DFT results

Q: What does DFT (r2SCAN) give for an ordered alloy with yttrium at a site fraction x = 1/2 on the aluminum sublattice of AlN (P6<sub>3</sub>mc) (wurtzite, charge-neutral AlYN<sub>2</sub> cell, space group P3m1, Y occupying entire (0001) planes, (10-10)[-12-10] shear with all other stress components relaxed)?
A: The distance between the Al-N neighbours that the load stretches most (at 0% shear strain) is 2.061 Å, the distance between the Al-N neighbours that the load stretches most (at 1.4% shear strain) is 2.074 Å, the distance between the Al-N neighbours that the load stretches most (at 3.5% shear strain) is 2.097 Å, the distance between the Al-N neighbours that the load stretches most (at 7% shear strain) is 2.136 Å, the distance between the Al-N neighbours that the load stretches most (at 10.5% shear strain) is 2.175 Å and the distance between the Al-N neighbours that the load stretches most (at 12.2% shear strain) is 2.194 Å.